Simulation summary

Mg$_3$S$_2$Te in P$\bar{3}$m1, #164, [11$\bar{2}$0] axis strained uniaxially by -2% | CHGNet 0.3.0 (machine-learned potential) | V/N 20.6 Å³/atom
Au8Ba2Bi3As in Pm | MACE-MPA-0 (machine-learned potential) (remark: doubtful: it relaxed to a cell whose proportions differ from the given one's by over 8%) | V/N 26.5 Å³/atom
TiRu$_8$ intermetallic in I4/mmm, #139 | r2SCAN | V/N 13.9 Å³/atom
magnesium nickel tantalum oxide MgNi$_2$TaO$_6$ in R3, #146 | PBEsol | V/N 10.1 Å³/atom